DFT results

Calculations on MnZn(110) [Pm-3m, no. 221] (6.2 Å thick film) with DFT (LDA) yield a net magnetic moment of 1.6 μB per atom.

With DFT-PBE, we obtain for the (111) surface of L12 MnNi3 [Pm-3m] (8.2 Å film) a net magnetic moment of 1.4 μB per atom.